Calculated properties

| compound | theory | remark | reaction energy at infinite separation of the adsorbed species [eV] |
|---|---|---|---|
| conversion of the ring substituent CH(CH3)2 to CH(CH2)(CH3) in adsorbed cyclo[C(CH(CH3)2)CHCC(CH3)(O)CHCH] by O*, with formation of OH*, on Ru(10-15) | RPBE//rev-vdW-DF2 | not checked against measurements | 0.03 |
| elementary step Si(CH3)(OH)* + * → SiCH3* + OH* on Mo(110) | RPBE//rev-vdW-DF2 | not checked against measurements | -0.72 |